Calculated properties

compound & space group & method & refractive index n_a at 589 nm & index of refraction for b-polarized light (589 nm) & c-axis refractive index at 589 nm \\
\hline
CsTiI₂Cl & Cmcm, no. 63 & r2SCAN+U+rVV10 shifted to the HSE06 gap & 1.98 & 1.94 & 2.01 \\